Calculated properties

Calculations on an O vacancy holding one H (charge -1; with two electrons trapped on metals) in amorphous InGaZnO4 with DFT-r2SCAN (remark: not checked against measurements; a learned potential made the glass; with the core hole its sign may differ; most sites may ionize in a larger cell; some sites aren't minima in HSE06; some sites include a lasting rearrangement of the glass; most sites are probably less stable than at charge +1) yield a 1σ scatter in the initial-state O 1s XPS binding-energy shift among 66 sites, each averaged over the O within 4 Å of the defect, relative to the same atoms without it of 0.09 eV.
With DFT-r2SCAN, we obtain for interstitial H (charge +1) in a-In-Ga-O (cation ratio In:Ga = 1:5) (remark: not checked against measurements; a learned potential made the glass; with the core hole its sign may differ; some sites include a lasting rearrangement of the glass) a 1σ spread over 32 sites of the initial-state O 1s core-level shift, site-averaged over non-hydroxyl O atoms within 4 Å of the defect, relative to those atoms without the defect of 0.08 eV.
With DFT-r2SCAN, we obtain for an O vacancy (charge +2) in a-In-Zn-O (cation ratio In:Zn = 1:1) (remark: not checked against measurements; a learned potential made the glass; with the core hole its sign may differ; some sites aren't minima in HSE06; some sites include a lasting rearrangement of the glass) a 1σ scatter in the initial-state O 1s XPS binding-energy shift among 32 sites, each averaged over the O within 4 Å of the defect, relative to the same atoms without it of 0.14 eV.
Calculations on interstitial H (charge +1) in amorphous In-Ga-Zn oxide (In:Ga:Zn = 3:1:2) with DFT-r2SCAN (remark: not checked against measurements; a learned potential made the glass; with the core hole its sign may differ; some sites aren't minima in HSE06; some sites include a lasting rearrangement of the glass) yield a 1σ spread over 29 sites of the initial-state O 1s core-level shift, site-averaged over non-hydroxyl O atoms within 4 Å of the defect, relative to those atoms without the defect of 0.09 eV.
With DFT-r2SCAN, we obtain for an O vacancy holding one H (charge +1) in a-Ga-Zn-O (cation ratio Ga:Zn = 1:2) (remark: not checked against measurements; a learned potential made the glass; with the core hole its sign may differ; some sites include a lasting rearrangement of the glass) a 1σ scatter in the initial-state O 1s XPS binding-energy shift among 21 sites, each averaged over the O within 4 Å of the defect, relative to the same atoms without it of 0.12 eV.